Relaxed structures from a DFT study of these cases:
- a Si vacancy with 2 N in place of 2 C beside it near the interface of SiO2 on the polar faces of 4H-SiC
- a Si vacancy near the interface of SiO2 on the polar faces of 4H-SiC

They can include metastable forms and reference structures, such as a clean host or a free molecule. Learned potentials proposed many of the starting structures, and made any amorphous part.

A periodic cell (C89H8N2O63Si119, charge +1, net moment 1 μB), relaxed in HSE06:
281
Lattice="11.0972 0 0 -0.4268 11.089 0 -0.8096 0.6209 25.9901" pbc="T T T"
C 4.055 4.634 0.513
C 3.165 7.626 0.637
C 7.961 1.048 0.74
C 4.931 1.632 0.659
C 0.964 5.299 0.728
C 6.152 6.863 0.713
C 8.27 9.032 0.711
C 10.848 0.114 0.778
C 1.884 2.382 0.77
C 10.009 3.05 0.801
C 7.027 3.89 0.79
C 9.183 6.066 0.81
C 0.182 8.291 0.816
C 5.302 9.817 0.791
C 2.316 10.562 0.771
Si 3.625 2.898 1.24
Si 2.75 5.855 1.178
Si 5.729 5.131 1.301
Si 4.872 8.087 1.34
Si 7.029 10.328 1.28
Si 1.456 0.663 1.389
Si 6.59 2.176 1.36
Si 0.601 3.578 1.393
Si 8.732 4.318 1.398
Si -0.229 6.59 1.445
Si 7.847 7.327 1.357
Si 1.895 8.822 1.353
Si 9.977 9.502 1.385
Si 4.03 11.044 1.371
Si 9.63 1.365 1.508
C 2.75 5.842 3.132
C 6.592 2.15 3.245
C 3.62 2.896 3.168
C 5.724 5.111 3.204
C 7.873 7.318 3.241
C 4.876 8.072 3.225
C 1.906 8.806 3.242
C 7.032 10.311 3.2
C 1.468 0.668 3.268
C 9.6 1.386 3.342
C 0.617 3.608 3.269
C 8.733 4.356 3.269
C -0.224 6.571 3.295
C 9.997 9.52 3.266
C 4.034 11.033 3.251
Si 5.306 3.388 3.848
Si 2.34 4.124 3.822
Si 4.447 6.345 3.833
Si 6.586 8.572 3.845
Si 6.167 0.429 3.868
Si 3.183 1.178 3.862
Si 0.208 1.895 3.925
Si 8.295 2.633 3.894
Si 10.442 4.843 3.895
Si 7.434 5.594 3.859
Si 1.496 7.073 3.853
Si 9.577 7.805 3.894
Si 3.608 9.306 3.877
Si 0.615 10.028 3.883
Si 8.721 10.75 3.905
C 5.313 3.38 5.747
C 2.345 4.12 5.728
C 7.442 5.593 5.749
C 4.456 6.348 5.741
C 1.494 7.072 5.744
C 6.588 8.563 5.748
C 6.169 0.415 5.758
C 3.186 1.168 5.764
C 0.201 1.895 5.797
C 8.296 2.63 5.773
C 10.443 4.848 5.771
C 9.583 7.805 5.774
C 3.613 9.298 5.775
C 0.618 10.03 5.773
C 8.72 10.752 5.785
Si 1.483 0.666 6.404
Si 9.579 1.394 6.386
Si 6.587 2.135 6.38
Si 3.614 2.889 6.387
Si 0.642 3.626 6.379
Si 8.729 4.358 6.374
Si 5.732 5.109 6.366
Si 2.762 5.836 6.374
Si -0.214 6.575 6.371
Si 7.864 7.322 6.368
Si 4.892 8.066 6.409
Si 1.905 8.797 6.383
Si 10.01 9.529 6.401
Si 7.012 10.277 6.405
Si 4.04 11.022 6.4
C 8.733 4.358 8.249
C 5.728 5.112 8.246
C -0.207 6.583 8.244
C 7.86 7.33 8.241
C 1.479 0.67 8.291
C 9.577 1.392 8.255
C 6.582 2.123 8.259
C 3.614 2.886 8.282
C 0.647 3.628 8.253
C 2.76 5.835 8.258
C 4.905 8.069 8.347
C 1.901 8.805 8.261
C 10.006 9.535 8.282
C 7.008 10.281 8.294
C 4.037 11.02 8.295
Si 10.046 3.104 8.849
Si 6.997 3.85 8.838
Si 9.171 6.113 8.829
Si 7.879 0.918 8.923
Si 4.884 1.654 8.947
Si 1.913 2.401 8.924
Si 4.035 4.609 8.909
Si 1.059 5.343 8.909
Si 6.188 6.804 8.933
Si 3.173 7.558 8.898
Si 0.2 8.301 8.9
Si 8.288 9.043 8.897
Si 2.334 10.52 8.911
Si -0.663 11.266 8.906
Si 5.314 9.812 8.979
C 10.059 3.09 10.706
C 6.992 3.83 10.682
C 9.178 6.122 10.672
N 6.337 6.652 10.686
C 2.95 7.505 10.731
N 5.353 10.019 10.74
C 7.893 0.921 10.826
C 1.915 2.416 10.824
C 4.061 4.633 10.809
C 1.05 5.33 10.813
C 0.173 8.305 10.786
C 8.232 9.029 10.782
C 2.354 10.525 10.795
C -0.668 11.271 10.791
C 4.877 1.667 10.868
Si 8.736 4.355 11.089
Si 1.481 0.677 11.403
Si 6.611 2.16 11.449
Si 5.8 5.109 11.362
Si -0.251 6.562 11.396
Si 7.849 7.271 11.366
Si 1.88 8.83 11.439
Si 9.976 9.545 11.387
Si 6.968 10.288 11.419
Si 9.589 1.428 11.457
Si 3.609 2.917 11.499
Si 0.603 3.617 11.461
Si 2.767 5.828 11.468
Si 4.054 10.999 11.456
C 8.742 4.339 12.81
C 5.821 5.103 13.238
C 9.999 9.56 13.243
C 1.472 0.679 13.253
C -0.285 6.533 13.288
C 7.875 7.268 13.259
C 1.871 8.805 13.303
C 6.994 10.277 13.306
C 9.583 1.455 13.423
C 6.623 2.18 13.37
C 0.563 3.627 13.406
C 2.783 5.86 13.354
C 4.025 10.978 13.375
C 3.582 2.929 13.452
Si 10.193 4.795 13.843
Si 7.637 5.438 13.789
Si 9.587 7.814 13.823
C 4.909 8.074 13.767
Si 3.16 1.149 13.941
Si 8.355 2.884 13.871
Si 5.352 3.419 13.941
Si 4.544 6.28 13.942
Si 1.419 7.074 13.897
Si 0.598 10.052 13.878
Si 8.717 10.778 13.911
Si 6.161 0.436 13.966
Si 0.225 1.875 13.994
Si 2.243 4.198 14.045
Si 6.678 8.539 14.005
Si 3.519 9.254 14.094
C 8.717 4.411 15.128
H 1.267 7.131 15.345
O 9.567 7.95 15.45
O 0.632 10.224 15.517
O 8.75 10.526 15.538
O 6.055 0.455 15.578
O 2.956 1.004 15.567
O 0.444 1.668 15.648
O 5.529 3.603 15.568
O 4.765 6.089 15.562
O 7.053 8.572 15.617
O 1.984 4.486 15.654
O 3.221 9.013 15.706
Si 8.544 9.019 16.132
Si 1.532 0.538 16.213
H 8.697 4.452 16.212
Si 5.177 4.857 16.531
Si 6.214 0.77 17.145
H 10.403 1.788 17.092
Si 2.399 5.121 17.099
O 2.455 6.735 17.088
Si 3.041 8.251 17.144
O 7.454 1.785 17.317
O 3.865 4.512 17.402
O 4.887 1.498 17.738
O 6.26 5.234 17.656
O 8.819 8.959 17.693
O 4.518 8.211 17.78
O 1.241 11.473 17.808
O 10.018 1.554 17.944
O 6.053 10.427 17.858
O 2.031 9.052 18.118
O 1.501 4.581 18.329
Si 8.608 2.166 18.384
O 8.716 3.788 18.507
Si 5.573 9.082 18.624
O 8.951 6.49 18.705
Si 8.403 8.001 18.926
O 6.791 8.09 18.99
Si 1.464 10.316 18.955
Si 4.543 2.221 19.152
O 2.978 2.595 19.291
Si 5.871 5.034 19.258
O 5.46 3.491 19.456
Si 8.694 5.084 19.481
Si 1.877 3.706 19.656
H 4.828 5.952 19.707
O 0.049 10.06 19.675
O 8.174 1.468 19.777
O 4.87 9.548 19.987
O 7.219 5.239 20.128
O 0.52 3.009 20.195
O 2.511 10.652 20.163
O 4.963 1.149 20.273
O 9.037 8.606 20.267
O 9.783 4.862 20.645
Si 4.061 10.756 20.665
Si 10.075 9.704 20.827
O 2.428 4.659 20.877
Si 8.664 1.177 21.282
Si -0.522 3.606 21.293
O 9.229 10.984 21.332
O 9.53 2.473 21.74
O 1.056 6.704 21.768
O -0.248 9.02 22.077
O 7.339 0.952 22.208
Si 1.65 5.249 22.174
O 4.519 10.677 22.218
O 0.406 4.226 22.491
Si 0.193 7.641 22.762
Si 5.62 11.529 23.06
O 9.972 6.795 23.223
O 2.53 5.496 23.513
O 5.217 1.561 23.847
O 8.827 4.464 24.131
O 1.141 7.926 24.053
O 4.123 3.701 24.247
O 9.753 2.032 24.34
O 5.074 5.995 24.329
O 3.932 8.187 24.288
O 6.676 8.246 24.307
O 6.165 10.654 24.295
O 2.62 1.59 24.387
O 2.384 10.122 24.354
O 8.711 10.374 24.362
O -0.002 11.249 24.354
Si 9.59 5.878 24.485
Si 3.677 5.175 24.61
Si 4.077 2.203 24.759
Si 5.314 7.517 24.832
Si 2.436 8.566 24.773
Si 7.311 9.677 24.843
Si 1.497 11.326 24.916
Si 9.63 11.628 24.902
Si 8.792 3.122 25.064
O -0.102 5.674 25.314
O 7.441 2.144 25.359
O 8.558 6.766 25.377
H 0.994 3.011 25.666
H 6.246 4.498 25.686
H -0.644 8.867 25.712
H 4.465 10.449 25.689
